crystal	system	theory	remark	substitution energy [eV]
tetragonal InTe	P at the Te position, 1/16 substitution	r²SCAN+rVV10	doubtful: it includes the strain energy of another functional's geometry	1.14